DFT results

1. N2 Sr1 Zn2 (P-3m1): r²SCAN κ_lat along the a axis at 300 K from the phonon Boltzmann equation in r2SCAN 8.43 W/(m K), κL along b at 300 K (r2SCAN, phonon BTE) 8.43 W/(m K), c-axis κ_lat at 300 K from first-principles Boltzmann transport (r²SCAN) 8.93 W/(m K), cutoff MFP giving half of the total lattice thermal conductivity at 300 K by the BTE with the r2SCAN meta-GGA 31.0 nm, average lattice thermal conductivity κL at 300 K without isotope scattering (Boltzmann transport equation, r2SCAN) 8.80 W/(m K), four-phonon scattering rate of heat-carrying phonons normalized to their total rate at 300 K (Boltzmann equation, r2SCAN functional) 7.3 %